TPSS predicts that SrLa₂YRu [P4/mmm, No. 123] has an electronic density of states near the Fermi level (within about 0.2 eV) of 1.066 states/eV per atom.
rVV10 predicts that NbMoS4 [Amm2] has an electronic density of states near the Fermi level (within about 0.2 eV) of 0.547 states/eV per atom.
LDA predicts that CaAg₅In [I4̄m2, No. 119] has an electronic density of states near the Fermi level (within about 0.2 eV) of 0.363 states/eV per atom.
HSE06 gives Fe₂O₅ [C2/m, No. 12] (remark: not the ground state) an electronic density of states near the Fermi level (within about 0.2 eV) of 0.143 states/eV per atom, a spin polarisation of the electronic states near the Fermi level of 11.97 % and a maximum local spin moment of 2.848 Bohr magnetons.